First-principles data

| Formula | Symmetry | System | Functional | Remark | Result |
|---|---|---|---|---|---|
| HfV3In2C2 | P3m1 | Mo substituting for V (site 3 of 3), 1 in 12 | mBEEF | - | average DOS within approximately ±0.4 eV of the Fermi level 0.624 states/eV per atom |
| As2 In4 N1 P1 | Pmm2, orthorhombic | Sn-for-In substitution (Sn_In) (next to 1 N), 1 in 16 | HSE06 | - | calculated energy of the lowest unoccupied state relative to the highest occupied state 0.000 eV |
| Ag3 K2 O6 Rb1 | P2/m, monoclinic | - | SevenNet-l3i5 (machine-learned potential) | - | polycrystalline shear modulus in the Voigt-Reuss-Hill approximation 15.93 GPa; isotropic Young's modulus in the Voigt–Reuss–Hill (VRH) scheme 42.01 GPa; Γ-point frequency of the computational cell's topmost phonon branch 520.0 cm^-1; ΔH_mix relative to RbAgO2 (Pmmm) and KAgO2 (Pmmm) 1.402 meV atom⁻¹; Poisson's ratio νH in the Hill approximation 0.318; polycrystalline longitudinal sound velocity 3.619 km s⁻¹ |
| Hf6 Hg1 Pb2 | P-62m, hexagonal | - | HSE06 | - | calculated band gap 0.0 eV |
| ordered Cd0.8Hg0.2S0.8Se0.2 | Cm, monoclinic | (010) face, 8.3 Å film | Stillinger-Weber (force field) | - | surface formation energy 0.8 J/m2 |
| Ag9 Ga2 Sn16 | Cm, monoclinic | close pair | HSE06 | - | average DOS within approximately ±0.4 eV of the Fermi level 0.345 states/eV per atom |
| C2 Ge1 Ti4 Zn1 | P-6m2, hexagonal | N-for-C substitution (N_C), 1 in 8 | r²SCAN | - | substitutional energy -1.9 eV |
| VSe | Cmcm | Pt substituting for V, 1 in 16 | r²SCAN | doubtful | total spin magnetic moment of the cell 4.997 μ_B; maximum local spin moment 2.564 μ_B |
| Cu8 Pd1 | - | (100) film, about 12 Å thick ({110} on the underlying cubic axes), with Zn for the outermost Cu | PBEsol | - | workfunction 4.1 eV |
| Pb3O4 | Pbam | - | r²SCAN | - | effective mass of electrons 0.56 m₀ |
| Au8 Ga2 Sb1 | C2/m, monoclinic | (110) face, 7.5 Å film | BEEF-vdW | doubtful: it includes the strain energy of another functional's geometry | surface formation energy 0.5 J/m2 |
| O5 Rb1 Sr2 Ta1 | Immm, orthorhombic | (010) face, 9.4 Å film | HSE06 | - | calculated band gap 2.6 eV |
| beta-CuCNS | P63mc, hexagonal | Sc-for-Cu substitution (Sc_Cu), 1 in 8 | r2SCAN+D3(BJ) | - | total spin magnetic moment of the cell 2 μ_B; maximum local spin moment 0.609 μ_B |
| FeSi2 | P4/mmm | Be substituting for Si, 1 in 16 | HSE06 | - | average DOS within approximately ±0.4 eV of the Fermi level 0.129 states/eV per atom |
| Cu2NiSn | P4/nmm | - | r²SCAN | - | average DOS within approximately ±0.4 eV of the Fermi level 0.428 states/eV per atom |
| ordered Hf0.5Ti0.5SSe | - | sheet | PBEsol | doubtful | EA 5.5 eV |
| Mn5 Nb6 Ru1 | Immm, orthorhombic | - | PET-OMat-S (machine-learned potential) | - | lowest Γ-point phonon frequency excluding acoustic modes (imaginary reported as negative) 127.1 cm^-1 |
| Ge2 Ni7 Pd1 Si6 | Pm, monoclinic | neutral Ge-on-Ni antisite defect (Ge_Ni) (next to 2 Ni, 2 Pd and 6 Si), 32-atom cell, from the pure elements | PBEsol | - | E_form 3.0 eV |
| AgSbS2 (silver antimony sulfide) | P-1, triclinic | Mn-for-Ag substitution (Mn_Ag) (2-fold site), 1 in 8 | HSE06 | doubtful: it includes the strain energy of another functional's geometry | substitutional energy -0.5 eV |
| TiGe2 (titanium digermanide) | P6222, hexagonal | - | PBEsol+DMFT | - | long-time d-shell moment in the paramagnet (maximum over sites) 0.110 μ_B; largest instantaneous d-shell magnetic moment 1.639 μ_B; mass enhancement factor 1.121 |
| Mo1 Si1 V6 | Pm-3, cubic | - | HSE06 | - | average DOS within approximately ±0.4 eV of the Fermi level 0.590 states/eV per atom |
| BaZn3P3 | Pm-3n | Mg substituting for Zn, 1 in 12 | r2SCAN+SOC | doubtful: it includes the strain energy of another functional's geometry | substitutional energy -0.3 eV |
| Cd1 S7 Zn6 | C2, monoclinic | neutral Zn vacancy (V_Zn) (site 3 of 3), 28-atom cell, from the pure elements | LDA | doubtful: it includes the strain energy of another functional's geometry | E_form 4.4 eV |
| Ba1 Ir1 O5 | P-1, triclinic | (010) face, 11.6 Å film | r²SCAN | - | workfunction 5.1 eV |
| InSe3 | P1 | Bi substituting for Se (site 6 of 6), 4.17% Bi | HSE06+D3(BJ) | - | calculated max. energy gap near EF 1.125 eV; calculated energy of the lowest unoccupied state relative to the highest occupied state 0.000 eV |
| Ag3 Au1 Ca2 S8 Si2 | P2, monoclinic | - | r²SCAN | - | atomic volume 22 Å^3/atom |
| Al2 In1 Ni3 | P4/mmm, tetragonal | (110) face, 6.2 Å film | GAM | - | workfunction 4.5 eV |
| Mo3 S5 Te1 | - | sheet | r2SCAN+D3(BJ) | - | calculated max. energy gap near EF 1.621 eV; calculated energy of the lowest unoccupied state relative to the highest occupied state 1.621 eV |
| Br5 Na3 Tl2 | C2/m, monoclinic | (100) face, 6.3 Å film | HSE06 | - | calculated minimum vertical band gap 4.275 eV |
| NiAs-type AlP | P63/mmc | - | SCAN+rVV10 | - | average DOS within approximately ±0.4 eV of the Fermi level 0.153 states/eV per atom |
| Ga2PAs | Pmc21 | neutral As vacancy (site 1 of 2), 32-atom cell | HSE06 | doubtful: a missing or small moment may come from starting with too little spin, or none | calculated energy of the lowest unoccupied state relative to the highest occupied state 0.000 eV; total spin magnetic moment of the cell 0.000 μ_B; maximum local spin moment 0.000 μ_B |
| Al1 Ir1 Mn2 | F-43m, cubic | - | MACE-MPA-0 (machine-learned potential) | - | atomic volume 13 Å^3/atom |